Calculated properties

r2SCAN ΔSCF on r2SCAN+rVV10 geometries predicts that an Al atom (bonded to O and 2 C, and to O of the surface) of intact adsorbed AlMe2(OiPr) on Ir(111) with one fcc-bound O atom per four top-layer Ir atoms (2×2 periodicity) (coverage = 0.98/nm2) (remark: not checked against measurements; at best metastable, as a reacted form is lower) has a core-level Al 2p3/2 binding-energy shift (relative to Al bonded to O and 2 C in gaseous AlMe2(OiPr), after adding the adsorbate-free surface's work function) of -1.40 eV, an initial-state part of the Al 2p3/2 shift (relative to Al bonded to O and 2 C in gaseous AlMe2(OiPr), after adding the adsorbate-free surface's work function) of 0.59 eV and a final-state (screening) part of the Al 2p3/2 shift (relative to Al bonded to O and 2 C in gaseous AlMe2(OiPr), after adding the adsorbate-free surface's work function) of -1.99 eV.
PBEsol ΔSCF on r2SCAN+rVV10 geometries gives an Al atom (in CH3Al; bonded to C, and to 3 Si and 3 Co of the surface) of reacted AlHMe2 (split into CH3Al (on Co and Si), H (on Co and Si) and CH3 (on Si)) on clean CoSi2(111) with the surface stacking sequence Si/Co/Si (coverage = 0.91/nm2) (remark: not checked against measurements; other products may be lower) a core-level Al 2p3/2 binding-energy shift (relative to Al bonded to H and 2 C in gaseous AlHMe2, after adding the adsorbate-free surface's work function) of -1.87 eV.
PBEsol ΔSCF on r2SCAN+rVV10 geometries gives a surface Al atom (bonded to 6 Ru and 3 Al, and to 2 C of the adsorbate; 0.1 Å below the adsorbate-free surface's top heavy atom) beside intact adsorbed (benzene)(1,3-cyclohexadiene)ruthenium on bare (110) face of RuAl (coverage = 1.00/nm2) (remark: its lab check passed, but had no case like this; partly dissociated, with a bond stretched by over 18%; at best metastable, as a reacted form is lower) a XPS chemical shift of Al 2p3/2 from the substrate component of 0.50 eV.
r2SCAN ΔSCF on r2SCAN+rVV10 geometries predicts that a surface Al atom (bonded to 3 N, and to N of the adsorbate; level with the adsorbate-free surface's top heavy atom) beside intact adsorbed NH3 on bare (10-10) face of AlN (coverage = 1.08/nm2) (remark: its lab check passed, but had no case like this) has a XPS chemical shift of Al 2p3/2 from the substrate component of 0.41 eV, an Al 2p3/2 initial-state shift vs. the substrate line of 0.16 eV and a final-state term of ΔE_B(Al 2p3/2) relative to the substrate peak of 0.25 eV.
HSE06 ΔSCF on r2SCAN+rVV10 geometries gives an Al atom (bonded to 3 O) of gaseous triisopropoxoaluminium (Al(OiPr)3) (isolated molecule) (remark: its lab check passed, but lacked some of these elements) a shift in Al 2p3/2 core ionisation energy relative to aluminum attached to 3 Cl in AlCl3 gas of -2.75 eV.
PBEsol ΔSCF on r2SCAN+rVV10 geometries gives an Al atom (in CH3Al; bonded to C, and to 3 Co of the surface) of reacted AlMe3 (split into CH3Al (on Co) and 2 × CH3 (on Co)) on bare Co(0001) (coverage 1.19 per nm²) (remark: not checked against measurements; other products may be lower) a core-level Al 2p3/2 binding-energy shift (relative to Al bonded to 3 C in gaseous AlMe3, after adding the adsorbate-free surface's work function) of -1.69 eV.
RPBE ΔSCF on r2SCAN+rVV10 geometries gives a surface Al atom (bonded to 6 Ni and 4 Al, and to I of the adsorbate; 0.1 Å above the adsorbate-free surface's top heavy atom; one of 2 alike) beside intact adsorbed TiI4 on bare (110) face of NiAl (coverage = 1.08/nm2) (remark: its lab check passed, but had no case like this; at best metastable, as a reacted form is lower) a XPS chemical shift of Al 2p3/2 from the substrate component of 0.27 eV.
PBEsol ΔSCF on r2SCAN+rVV10 geometries predicts that an Al atom (bonded to O and 2 C, and to 2 O of the surface) of intact adsorbed AlMe2(OiPr) on hydroxylated monoclinic HfO2 (-111) facet with 2.3 terminal OH and 2.3 μ-OH groups per nm² (coverage = 0.76/nm2) (remark: not checked against measurements) has an Al 2p3/2 core-level shift relative to Al bonded to O and 2 C in gas-phase AlMe2(OiPr) of -1.25 eV.
PBEsol ΔSCF on r2SCAN+rVV10 geometries gives a surface Al atom (bonded to 5 O, and to O of the adsorbate; 1.8 Å below the adsorbate-free surface's top heavy atom) beside intact adsorbed Ti(OMe)4 on a-Al2O3 (7.2 OH/nm²) (coverage = 0.90/nm2) (remark: its lab check passed, but had no case like this; one small patch, and a learned potential made the glass; the surface is metastable, as it has a lower form) a XPS chemical shift of Al 2p3/2 from the substrate component of 0.72 eV.
HSE06 ΔSCF on r2SCAN+rVV10 geometries predicts that an Al atom (in C3H7AlO; bonded to O, and to 3 O of the surface) of the adsorbed product of the step O-H* + O-AlMe(OiPr)* → (O)2Al(OiPr)* + CH4 (earlier: AlMe2(OiPr) monomer binds at O-H and loses Me as CH4) on a-SiO2 (4.1 OH/nm²) (coverage = 0.69/nm2) (remark: not checked against measurements; one small patch, and a learned potential made the glass; the surface is metastable, as it has a lower form; the product may have lower forms) has an Al 2p3/2 core-level shift relative to Al bonded to O and 2 C in gas-phase AlMe2(OiPr) of 1.04 eV.
RPBE ΔSCF on r2SCAN+rVV10 geometries gives an Al atom (bonded to 3 Cl, and to N of the surface) of intact adsorbed AlCl3 on clean, distorted cubic TaN(100) surface (coverage = 0.65/nm2) (remark: not checked against measurements; the thin slab distorts; the surface is metastable, as it has a lower form; the slab is probably too thin, so it may be 0.4 eV off) a ΔBE(Al 2p3/2) vs. Al bonded to 3 Cl in gas-phase AlCl3, after adding the work function Φ of the adsorbate-free surface of -3.92 eV.
r2SCAN ΔSCF on r2SCAN+rVV10 geometries predicts that an Al atom (bonded to O and 2 C, and to N of the surface) of intact adsorbed AlMe2(OiPr) on β-Si3N4(0001) surface with 6.0 NH2 and 6.0 NH groups per nm² (coverage = 0.67/nm2) (remark: not checked against measurements) has an Al 2p3/2 core-level shift relative to Al bonded to O and 2 C in gas-phase AlMe2(OiPr) of -2.81 eV, an initial-state part of the Al 2p3/2 shift (relative to Al bonded to O and 2 C in gaseous AlMe2(OiPr)) of -1.68 eV and a final-state (screening) part of the Al 2p3/2 shift (relative to Al bonded to O and 2 C in gaseous AlMe2(OiPr)) of -1.13 eV.
RPBE ΔSCF on r2SCAN+rVV10 geometries gives an Al atom (bonded to 2 C and Cl) of intact adsorbed AlMe2Cl on bare Al(111) slab (coverage = 0.91/nm2) (remark: not checked against measurements) an Al 2p3/2 CLS (reference: Al bonded to 2 C and Cl in AlMe2Cl gas, WF of the adsorbate-free surface added) of -3.43 eV.
PBEsol ΔSCF on r2SCAN+rVV10 geometries predicts that an Al atom (bonded to 3 Cl, and to 2 Mo of the surface) of intact adsorbed AlCl3 on bare Mo(110) slab (coverage = 0.89/nm2) (remark: not checked against measurements; at best metastable, as a reacted form is lower) has a ΔBE(Al 2p3/2) vs. Al bonded to 3 Cl in gas-phase AlCl3, after adding the work function Φ of the adsorbate-free surface of -4.06 eV.